Calculated properties

LiGeSe [No. 15]; r2SCAN+rVV10; crystallographic density Dx 4.04 g/cm³; formation energy with respect to competing phases 69 meV/atom; cohesive energy of the solid 3.54 eV/atom; density of states at the Fermi energy 0.01 per eV per atom
PdTiO2 [Pmma]; r2SCAN+U; crystallographic density Dx 6.24 g/cm³; formation energy with respect to competing phases 46 meV/atom